DFT results

Formula	Case	Functional	Remark	Reaction energy to the adsorbed products, relative to the separated reactants [eV]
bare Ru(0001)	reaction [C2H5O]* + Ru(dmbd)(CO)3 → [C2H5O]Ru(dmbd)(CO)2* + CO (Ru(dmbd)(CO)3 = tricarbonyl(2,3-dimethylbutadiene)ruthenium) at a full inhibitor layer of ethanol (bound by EtOH → C2H5O* + ½ H2; 5.7 per nm²), 1.57 nm² cell	rev-vdW-DF2//r2SCAN+rVV10	not checked against measurements; other bonds change too	1.39